[r²SCAN] wurtzite ZnO [P63mc, #186], O-site C (CO), Cs-symmetric defect, net charge 0: mean distance from C to 4 Zn neighbours (for the defect's C, 72-site cell, one k-point) = 1.997 Å, net spin moment = 2 μB